## NiPtW₂ in Pmmm
RPA@r2SCAN results
formation enthalpy: -0.04 eV per atom

## NiSn₄ in P3₁21
rev-vdW-DF2 results
remark: doubtful: it includes the strain energy of another functional's geometry
formation enthalpy: -0.11 eV per atom

## In₂MgO₆Si in R3̄
MACE-MPA-0 (machine-learned potential) results
formation enthalpy: -2.21 eV per atom

## CuAl2-type CuIn₂
OFR2 results
remark: doubtful: it includes the strain energy of another functional's geometry
formation enthalpy: -0.02 eV per atom

## MgS₂Sn in Pmm2
r²SCAN results
formation enthalpy: -0.96 eV per atom

## Mo₂Se₈Zr in P3̄m1
TPSS results
remark: doubtful: it includes the strain energy of another functional's geometry
formation enthalpy: -0.26 eV per atom

## CdO₄Sn₃ in Amm2
LDA results
remark: doubtful: it includes the strain energy of another functional's geometry
formation enthalpy: -1.38 eV per atom

## CaIr2Ga2 in P4/mbm
rMS-RPBEl results
formation enthalpy: -0.47 eV per atom

## O₆Sn₂W in P4₂/mnm
PBEsol results
formation enthalpy: -1.79 eV per atom

## Ag2CuAu2 in I4mm
r2SCAN+rVV10 results
formation enthalpy: -0.01 eV per atom

## HKP in P1
BEEF-vdW results
formation enthalpy: -0.33 eV per atom

## Ge₂RuTa₂ in P4/mbm
BEEF-vdW results
formation enthalpy: -0.18 eV per atom